At the r²SCAN+rVV10 level, Ca2EuAsCl3 [P4/mmm] shows a μ_0M of 0.42 T. According to DFT-r2SCAN, RaNiH4 [Cmcm] has a real permittivity ε′ at 633 nm of 11 and an imaginary part of the dielectric function at 633 nm of 3.9. According to DFT-r2SCAN, TiP2 [I4/mcm] has a d_NN(P–P) of 2.16 Å and a Ti–P nearest-neighbor distance of 2.60 Å. At the DFT-r2SCAN level, Y4Ir2InGe4 [C2/m] shows an ε″ (interband, 3 eV) of 16 and an ε″ (interband, 5 eV) of 9.1. According to DFT-r2SCAN, cubic ZnIn2S4 [Fd-3m] has an energy separation between the two highest valence bands of 0.00 eV. At the DFT-r2SCAN level, Ti3WAl [C2/m] shows an avg. Bader vol. (Ti) of 12.2 Å3, an avg. Bader vol. (W) of 24.7 Å3 and an avg. Bader vol. (Al) of 20.8 Å3. According to DFT-r2SCAN, Sc2MgAg [P4/mmm] has a Sc–Ag nearest-neighbor distance of 3.02 Å and a Sc–Mg nearest-neighbor distance of 3.02 Å. According to DFT-r2SCAN, Sc3NiPt2Sn3 [P-62m] has a number of electrons in occupied 3d states per Sc atom of 1.8, a scandium 3d band centre (filled states only, Fermi level at zero) of -2.62 eV, a number of electrons in occupied 3d states per Ni atom of 8.9, a nickel 3d band centre (filled states only, Fermi level at zero) of -2.48 eV, a number of electrons in occupied 5d states per Pt atom of 9.0 and a platinum 5d band centre (filled states only, Fermi level at zero) of -3.89 eV. At the r²SCAN+U+rVV10 level, CsPbMn2Cl8 [P-3] shows a Pb magnetic moment of -0.12 μ_B and a Mn magnetic moment of 4.18 μ_B. According to r²SCAN+rVV10, C3H5BrN2O [P21/c] has a H–N nearest-neighbor distance of 1.02 Å, a H–O nearest-neighbor distance of 1.02 Å, a C–H nearest-neighbor distance of 1.08 Å, a C–N nearest-neighbor distance of 1.33 Å and a H–Br nearest-neighbor distance of 2.06 Å. At the DFT-r2SCAN level, SrLa3Rh4O12 [Pm] shows a calculated E_gap of 0.0 eV. At the DFT-r2SCAN level, IrSiS [P21] shows a number of electrons in occupied 5d states per Ir atom of 7.9, a normalized first moment of the occupied Ir 5d projected density of states about the VBM of -3.14 eV, a number of electrons in occupied 3p states per Si atom of 2.5, a normalized first moment of the occupied Si 3p projected density of states about the VBM of -3.59 eV, a number of electrons in occupied 3p states per S atom of 4.4 and a normalized first moment of the occupied S 3p projected density of states about the VBM of -4.65 eV.